{"formula": "TaNbN2", "sg": "Pmm2", "case": "C-on-N substitution (C_N) (next to 4 Nb and 2 Ta), 25% C doping", "xc": "PBEsol", "a-axis lattice constant [Å]": 2.855, "b [Å]": 2.952, "length of lattice vector c [Å]": 5.120, "mean distance between the dopant and its 6 nearest neighbours [Å]": 2.219, "volume change per atom [%]": 1.255}
{"formula": "Cu4In3Sn", "sg": "Pmm2", "xc": "PBE", "electronic DOS in a window of about ±0.4 eV centered on the Fermi energy [states/eV per atom]": 0.333}